DFT results

Task: estimate the rev-vdW-DF2 on r2SCAN+rVV10 geometries result for one Kr atom in amorphous-phase SiO2 (min.-energy site, 1 cell, d(center–nearest atom) = 3.09 Å in pristine glass, min. contact d(Kr···O) = 3.16 Å) (remark: not checked against measurements; a learned potential made the glass).
Answer: ΔE_sol (free gas → dissolved state, negative if exothermic) -0.18 eV

Q: What does r2SCAN give for low-density a-SiO2 with one extra Mg atom (charge state q = +1, electron chemical potential at midgap, average over the cells' most stable sites) (remark: not checked against measurements; the glass is a bond-switching model)?
A: The solution energy relative to bulk Mg is 0.73 eV and the E_sol vs. isolated Mg atom is -0.98 eV.

Task: estimate the PBE0-D3(BJ) on r2SCAN+rVV10 geometries result for one Kr atom in borophosphosilicate glass (BPSG) with 3 B and 2 P atoms per 14 Si atoms (Si28B6P4O75 cell) (min.-energy site, 1 cell, d(center–nearest atom) = 3.09 Å in pristine glass, min. contact d(Kr···O) = 3.23 Å) (remark: not checked against measurements; the glass is a bond-switching model).
Answer: ΔE_sol (free gas → dissolved state, negative if exothermic) -0.20 eV

Task: estimate the rev-vdW-DF2 on r2SCAN+rVV10 geometries result for one triplet O2 molecule in non-crystalline SiOCN with 11 atom % H (represented by Si40O40N18C10H14) (min.-energy site, 1 cell, d(center–nearest atom) = 2.92 Å in pristine glass, min. contact d(O···H) = 2.56 Å) (remark: not checked against measurements; the glass is a bond-switching model; the search can miss sites where the gas takes an electron or reacts).
Answer: ΔE_sol (free gas → dissolved state, negative if exothermic) -0.30 eV

Task: estimate the optB86b-vdW on r2SCAN geometries result for W on Ti's site in Ti3SiC2 in P63/mmc (the lowest of the inequivalent sites) (remark: not checked against measurements).
Answer: defect formation energy of dissolved W, chemical potentials fixed by bulk W and bulk Ti 1.04 eV

Task: estimate the PBEsol on rescaled r2SCAN geometries result for the V_Si–B complex in orthorhombic nickel monosilicide in #62 (B coordination: 6 Ni + 2 Si, vacancy E_f included, B ref.: B2H6 with H2 evolved, Si ref.: pure element) (remark: not checked against measurements).
Answer: energy of solution ΔE_sol (ZPE not included) 1.59 eV and energy of solution corrected for zero-point vibrations using r2SCAN frequencies 1.22 eV

Q: What does r2SCAN+rVV10 give for one H2O molecule in organosilicate glass (SiCOH) with CH2 as a quarter of its bridges (modelled as Si32C16O48H32) (at one cell's lowest site, centred 2.52 Å from the nearest atom of the undisturbed glass, closest contact H to O 2.09 Å) (remark: not checked against measurements; the glass is a bond-switching model)?
A: The ΔE_sol (free gas → dissolved state, negative if exothermic) is -0.55 eV and the vibrational zero-point contribution to the solution energy E_sol is 0.08 eV.

Q: What does RPBE on rescaled r2SCAN geometries give for the V_Rh–O complex in cubic rhodium aluminide in #221 (O coordination: 4 Al + 1 Rh, vacancy E_f included, O ref.: H2O with H2 evolved, Rh ref.: pure element) (remark: not checked against measurements)?
A: The energy of solution ΔE_sol (ZPE not included) is 2.54 eV and the energy of solution corrected for zero-point vibrations using r2SCAN frequencies is 2.31 eV.